Computed values

When an N atom (in C6H6N; bonded to H and C, and to Ga of the surface; accepting an H bond from N, donating an H bond to N) of the adsorbed product of the step NH2* + aniline → NHPh* + NH3 on GaN(10$\bar{1}$0) with one NH$_{2}$ adsorbed at each top-layer Ga site and one H at each top-layer N site (coverage 1.01 per nm²) is calculated with r2SCAN ΔSCF on r2SCAN+rVV10 geometries (remark: not checked against measurements; the product may have lower forms), the N 1s XPS chemical shift vs. N bonded to 2 H and C in gas-phase aniline (C6H5NH2) is -3.29 eV, the initial-state part of the N 1s shift (relative to N bonded to 2 H and C in gaseous aniline) is -1.00 eV and the final-state (screening) part of the N 1s shift (relative to N bonded to 2 H and C in gaseous aniline) is -2.29 eV.

When an N atom (in NO; bonded to O, and to 3 Cu of the surface) of reacted FNO (split into F (on Cu) and NO (on Cu)) on bare (111)-oriented copper surface (coverage 1.14 per nm²) is calculated with PBEsol ΔSCF on r2SCAN+rVV10 geometries (remark: not checked against measurements; other products may be lower), the XPS chemical shift of N 1s vs. N bonded to O and F in the free FNO molecule, corrected by adding the adsorbate-free surface's work function is -8.34 eV.

We ran PBEsol ΔSCF on r2SCAN+rVV10 geometries on an N atom (in C6H16HfN2; bonded to 2 C and Hf) of the adsorbed product of the step O-H* + O-Hf(NEtMe)3* → (O)2Hf(NEtMe)2* + HNEtMe (earlier: Hf(NEtMe)4 binds at O-H and loses NEtMe as HNEtMe) on hydroxyl-covered monoclinic HfO$_{2}$($\bar{1}$11) with OH densities of 2.3 nm⁻² (terminal) and 2.3 nm⁻² (bridging) (coverage 0.76 per nm²) (remark: not checked against measurements; the product may have lower forms) and found that its XPS chemical shift of N 1s referenced to N bonded to 2 C and one Hf in TEMAHf vapor is -0.16 eV.

When Sb on N's site in β-Si3N4 (P63/m) (charge -2, on the N site with 3 Si at 1.73 to 1.74 Å, atom: N with 2 Si at 1.65 to 1.66 Å, 2.7 Å from the defect) is calculated with HSE06 ΔSCF on r2SCAN geometries (remark: such values missed their lab check), the ΔE$_{B}$(N 1s) relative to the same site in the perfect lattice is -3.34 eV and the N 1s core-level binding energy shift relative to the average over N sites in the perfect crystal is -3.24 eV.

When an N atom (bonded to 2 C and Zr, and to Si of the surface) of intact adsorbed Zr(NMe2)4 on a-SiO$_{2}$ functionalized with OH at 4.1 groups/nm² (coverage 0.69 per nm²) is calculated with r2SCAN ΔSCF on r2SCAN+rVV10 geometries (remark: not checked against measurements; one small patch, and a learned potential made the glass; the surface is metastable, as it has a lower form; at best metastable, as a reacted form is lower), the N 1s core-electron binding energy shift (ΔCEBE) from N attached to 2 C and one Zr in gaseous Zr(N(CH3)2)4 is 0.86 eV, the initial-state term of the N 1s BE shift against N bonded to 2 C and Zr in tetrakis(dimethylamido)zirconium(IV) vapour is 1.33 eV and the final-state (screening) part of the N 1s shift (relative to N bonded to 2 C and Zr in gaseous Zr(NMe2)4) is -0.47 eV.

When an N atom (in C9H24HfN3; bonded to 2 C and Hf; one of 3 alike) of the adsorbed product of the step O-H* + Hf(NEtMe)4 → O-Hf(NEtMe)3* + HNEtMe on hydroxylated α-Al$_{2}$O$_{3}$ (0001) facet with bridge-bonded OH at a surface concentration of 15.3/nm² (coverage 0.73 per nm²) is calculated with r2SCAN ΔSCF on r2SCAN+rVV10 geometries (remark: not checked against measurements; the product may have lower forms), the XPS chemical shift of N 1s referenced to N bonded to 2 C and one Hf in TEMAHf vapor is -1.54 eV, the N 1s initial-state shift vs. N bonded to 2 C and Hf in TEMAHf vapor is -0.89 eV and the relaxation contribution to the N 1s chemical shift, referenced to N bonded to 2 C and one Hf in the free Hf(NEtMe)4 molecule is -0.65 eV.

When an N atom (bonded to C and N, and to Ru of the surface) of intact adsorbed benzotriazole on clean RuAl(110) slab (coverage 1.00 per nm²) is calculated with r2SCAN ΔSCF on r2SCAN+rVV10 geometries (remark: not checked against measurements), the core-level N 1s binding-energy shift (relative to N bonded to N and C in gaseous benzotriazole, after adding the adsorbate-free surface's work function) is -1.12 eV, the initial-state part of the N 1s shift (relative to N bonded to N and C in gaseous benzotriazole, after adding the adsorbate-free surface's work function) is 2.30 eV and the final-state (screening) part of the N 1s shift (relative to N bonded to N and C in gaseous benzotriazole, after adding the adsorbate-free surface's work function) is -3.42 eV.

When an N atom (in C3H10NSi; bonded to H and Si, and to 2 Zr of the surface) of reacted SiMe3(NHSiMe3) (split into C3H9Si (on O) and C3H10NSi (on Zr)) on ZrO$_{2}$($\bar{1}$11) (monoclinic, clean surface) (coverage 0.75 per nm²) is calculated with r2SCAN ΔSCF on r2SCAN+rVV10 geometries (remark: not checked against measurements; other products may be lower), the core-level N 1s binding-energy shift (relative to N bonded to H and 2 Si in gaseous SiMe3(NHSiMe3)) is -1.23 eV, the initial-state part of the N 1s shift (relative to N bonded to H and 2 Si in gaseous SiMe3(NHSiMe3)) is 0.60 eV and the final-state (screening) part of the N 1s shift (relative to N bonded to H and 2 Si in gaseous SiMe3(NHSiMe3)) is -1.83 eV.

When a pair made of the N self-interstitial and the N self-interstitial in w-aluminium nitride (charge -2, atom: N with 1 N at 1.52 Å and 4 Al at 1.77 to 2.11 Å, part of the defect) is calculated with HSE06 ΔSCF on r2SCAN geometries (remark: such values missed their lab check), the N 1s core-electron binding energy shift (ΔCEBE) relative to the pristine lattice is -1.16 eV.

We ran r2SCAN ΔSCF on r2SCAN+rVV10 geometries on an N atom (bonded to 2 H and C, and to W of the surface) of intact adsorbed aniline on bare (110)-oriented tungsten surface (coverage 0.88 per nm²) (remark: not checked against measurements) and found that its core-level N 1s binding-energy shift (relative to N bonded to 2 H and C in gaseous aniline, after adding the adsorbate-free surface's work function) is 0.17 eV, its initial-state part of the N 1s shift (relative to N bonded to 2 H and C in gaseous aniline, after adding the adsorbate-free surface's work function) is 2.82 eV and its final-state (screening) part of the N 1s shift (relative to N bonded to 2 H and C in gaseous aniline, after adding the adsorbate-free surface's work function) is -2.65 eV.

When an N atom (in C4H12NSi; bonded to 2 C and Si, and to Ti of the surface) of the adsorbed product of the step SiMe2(NMe2)2 → SiMe2(NMe2)* + NMe2* on bare TiN(100) (coverage 0.86 per nm²) is calculated with RPBE ΔSCF on r2SCAN+rVV10 geometries (remark: not checked against measurements; the product may have lower forms; the hole is probably overscreened in this small cell), the chemical shift of the nitrogen 1s binding energy relative to N with 2 C and one Si as neighbours in bis(dimethylamino)dimethylsilane vapour, with the surface's pre-adsorption work function added is -1.54 eV.

When interstitial C next to interstitial N in diamond cubic Si (Fd-3m) (charge -1, atom: N with 3 Si at 1.71 to 1.78 Å, part of the defect) is calculated with HSE06 ΔSCF on r2SCAN geometries (remark: such values missed their lab check; one k-point can split like atoms by about 0.3 eV), the N 1s core-level shift with respect to N_Si in the -1 charge state is -0.75 eV.

We ran HSE06 ΔSCF on r2SCAN geometries on a Mg-for-B substitution in h-boron nitride (P6$_{3}$/mmc, #194) (at the measured lattice, charge -1, atom: N with 2 B at 1.39 Å and 1 Mg at 1.88 Å, 1.7 Å from the defect) (remark: such values missed their lab check) and found that its N 1s core-electron binding energy shift (ΔCEBE) relative to the pristine lattice is -3.37 eV.

We ran PBEsol ΔSCF on r2SCAN+rVV10 geometries on an N atom (in C6H18N3Si; bonded to 2 C and Si) of reacted SiH(NMe2)3 (split into C6H18N3Si (on Ir) and H (on Ir)) on bare (111)-oriented iridium surface (coverage 0.98 per nm²) (remark: not checked against measurements; other products may be lower; the hole is probably overscreened in this small cell) and found that its N 1s XPS chemical shift vs. gas-phase SiH[N(CH3)2]3 (N bonded to 2 C and Si) after adding the surface's pre-adsorption work function is 0.34 eV.

When an N atom (in C6H18HfN3; bonded to 2 C and Hf) of the adsorbed product of the step Hf(NMe2)4 → Hf(NMe2)3* + NMe2* on bare (110)-oriented molybdenum surface (coverage 0.89 per nm²) is calculated with RPBE ΔSCF on r2SCAN+rVV10 geometries (remark: not checked against measurements; the product may have lower forms; the hole is probably overscreened in this small cell; a charge-transfer final state, so the main line may lie higher), the vacuum-referenced N 1s binding-energy shift (work function of the adsorbate-free surface added) vs. N bonded to 2 C and Hf in gas-phase tetrakis(dimethylamino)hafnium is -0.25 eV.

When an N atom (in C2H6N; bonded to 2 C, and to Si of the surface) of reacted Sn(NMe2)4 (split into C6H18N3Sn (on Co and Si) and C2H6N (on Si)) on bare CoSi2(111), ending in a Si-Co-Si trilayer (coverage 0.91 per nm²) is calculated with r2SCAN ΔSCF on r2SCAN+rVV10 geometries (remark: not checked against measurements; other products may be lower), the vacuum-referenced N 1s binding-energy shift (using the adsorbate-free surface work function) relative to N bonded to 2 C and Sn in gaseous Sn(NMe2)4 is -0.15 eV, the N 1s initial-state CLS (vs. N bonded to 2 C and Sn in gas-phase TDMASn, adsorbate-free surface work function added) is 1.96 eV and the final-state (screening) part of the N 1s shift (relative to N bonded to 2 C and Sn in gaseous Sn(NMe2)4, after adding the adsorbate-free surface's work function) is -2.11 eV.

When an N atom (bonded to 1 H at 1.03 Å, 2 Si at 1.83 to 1.88 Å and 1 Ga at 1.99 Å; 3.0 Å from the defect's centre; 1.0 Å into the amorphous Si3N4 from the interface at the Ga face (0001) of GaN) at an N vacancy (charge -1; 3.7 Å into the amorphous Si3N4 from the interface at the Ga face (0001) of GaN) in a stack of GaN capped with Si$_{3}$N$_{4}$ on its polar surfaces is calculated with r2SCAN ΔSCF on HSE06 geometries (remark: atoms' shifts narrowly missed their lab check; one small model of the interface; includes a wider rearrangement of the stack; atoms move off their sites; includes this model's interface dipole), the N 1s core-level shift relative to the mean binding energy inside defect-free GaN is 0.97 eV.

When an N atom (bonded to 3 Ga at 1.94 to 1.98 Å and 1 Al at 1.99 Å; 2.4 Å from the defect's centre; 0.7 Å into the GaN from the interface at the N face (000-1) of GaN) at interstitial H (charge -1; 2.2 Å into the GaN from the interface at the N face (000-1) of GaN) in a stack of Al$_{2}$O$_{3}$ layer on the (0001) surface of GaN is calculated with r2SCAN ΔSCF on HSE06 geometries (remark: atoms' shifts narrowly missed their lab check; one small model of the interface; the glass has partly ordered), the N 1s BE shift vs. the same atom without the defect is -0.69 eV.

We ran HSE06 ΔSCF on r2SCAN geometries on N on O's site next to W on In's site in bixbyite In2O3 (Ia-3) (charge +2, on the In site with 6 O at 2.13 to 2.23 Å, atom: N with 1 W at 1.80 Å and 3 In at 2.32 to 2.39 Å, part of the defect) (remark: such values missed their lab check) and found that its N 1s core-level shift with respect to N_O in the -1 charge state is 2.47 eV.

When an N atom (bonded to 2 C and Si) of intact adsorbed SiH(NMe2)3 on amorphous InGaZnO4 with 6.9 OH per nm² (coverage 0.86 per nm²) is calculated with r2SCAN ΔSCF on r2SCAN+rVV10 geometries (remark: not checked against measurements; one small patch, and a learned potential made the glass; the surface is metastable, as it has a lower form; at best metastable, as a reacted form is lower), the ΔBE(N 1s) vs. N bonded to 2 C and Si in SiH(NMe2)3(g) is -1.03 eV, the N 1s BE shift (initial-state only, vs. N bound to 2 C and Si in (Me2N)3SiH gas) is -0.10 eV and the final-state (screening) part of the N 1s shift (relative to N bonded to 2 C and Si in gaseous SiH(NMe2)3) is -0.93 eV.

We ran r2SCAN ΔSCF on C on Ge's site next to N on Ge's site in diamond-cubic Ge (Fd-3m) (at the measured lattice, charge -1, atom: N with 3 Ge at 1.94 Å, part of the defect) (remark: such values missed their lab check; one k-point can split like atoms by about 0.3 eV) and found that its N 1s core-level shift with respect to N_Ge in the -1 charge state is 0.26 eV, its initial-state N 1s binding-energy shift with respect to the N_Ge defect with charge -1 is 0.15 eV and its N 1s XPS shift due to final-state effects (referenced to nitrogen substituting for germanium in the -1 charge state) is 0.11 eV.

When an N atom (bonded to 2 H and C, and to Ru of the surface) of intact adsorbed MeNH2 on bare (0001)-oriented ruthenium surface (coverage 0.99 per nm²) is calculated with RPBE ΔSCF on r2SCAN+rVV10 geometries (remark: not checked against measurements), the core-level N 1s binding-energy shift (relative to N bonded to 2 H and C in gaseous MeNH2, after adding the adsorbate-free surface's work function) is -0.38 eV.

We ran r2SCAN ΔSCF on a pair made of a N-for-C substitution and a F-for-C substitution in 4H-carborundum (P6$_{3}$mc, #186) (4H polytype, charge 0, on the C site with 4 Si at 1.89 Å and the C site with 4 Si at 1.88 to 1.90 Å, atom: N with 3 Si at 1.74 to 1.80 Å and 1 F at 2.25 Å, part of the defect) (remark: such values missed their lab check) and found that its N 1s core-level shift with respect to N_C in the +1 charge state is -2.25 eV, its initial-state N 1s binding-energy shift with respect to the N_C defect with charge +1 is -2.54 eV and its N 1s XPS shift due to final-state effects (referenced to nitrogen substituting for carbon in the +1 charge state) is 0.29 eV.

When an N atom (bonded to 2 Al at 1.90 to 1.91 Å and 2 Ga at 1.95 to 1.97 Å; 6.0 Å into the Al0.25Ga0.75N from the interface at the N face (000-1) of Al0.25Ga0.75N) in a stack of Al$_{0.25}$Ga$_{0.75}$N capped with Si$_{3}$N$_{4}$ on its polar surfaces is calculated with r2SCAN ΔSCF on HSE06 geometries (remark: atoms' shifts narrowly missed their lab check; one small model of the interface), the core-level shift (CLS) of N 1s from its mean binding energy at interior sites of the Al$_{0.25}$Ga$_{0.75}$N is -0.08 eV.